Within PBEsol on HSE06 geometries, Fe on Ga's site next to Li on Ga's site in wurtzite GaN in P63mc (charge -2, spin 5/2, about Cs symmetry) is found to have a net spin on all the Fe atoms of 3.80 electrons, a net spin on all the Ga atoms of 0.18 electrons, a net spin on all the Li atoms of 0.01 electrons and a net spin on all the N atoms of 1.01 electrons.